ScSb5Se6Te3 [Cm], sheet, 1 layer by r2SCAN+D3(BJ) (remark: doubtful) → CBM depth below vacuum 3.77 eV
CaSb [R3m], (11-20) surface, 9.7 Å film by r2SCAN → CBM depth below vacuum 3.73 eV
Br2CdO2Sn2 [C2/m], nanosheet, 1 layer by HSE12s → CBM depth below vacuum 3.14 eV
vacancy-ordered double perovskite potassium hexachlorotitanate [Fm-3m], (111) facet, 11.2 Å film by r2SCAN+rVV10 → CBM depth below vacuum 4.61 eV
GaI5Rb4 [I4], (100) facet, 16.9 Å film by WC → CBM depth below vacuum 1.71 eV
Al2Ga3P4Sb [Imm2], (010) facet, 7.9 Å film by sX-LDA → CBM depth below vacuum 4.27 eV
Ba2SrS3, (100) film, about 11 Å thick ({110} on the underlying cubic axes), with Ra for the outermost Ba by mBEEF → CBM depth below vacuum 1.64 eV
Ga2AlNAs2 [Cm], (010) surface, 3.7 Å film by mBEEF → CBM depth below vacuum 3.50 eV
Al2GaN2P [P3m1], (11-20) facet, 10.0 Å film by r2SCAN → CBM depth below vacuum 4.05 eV
Br4CrLi, nanosheet by r2SCAN → CBM depth below vacuum 5.39 eV
Cl6Cs2Th [Fm-3m], (111) facet, 6.2 Å film by PBEsol → CBM depth below vacuum 2.13 eV
GeO6Ti2 [P4_2/mnm], (001) facet, 4.4 Å film by TASK → CBM depth below vacuum 3.02 eV